Calculations on Zn₂Mn₃N (P4₁32) with r²SCAN yield a V/N of 11.9 Å³/atom.

With HSE06, we obtain for AlGaBeSiN₄ (Pc) a theoretical band-gap energy of 5.68 eV.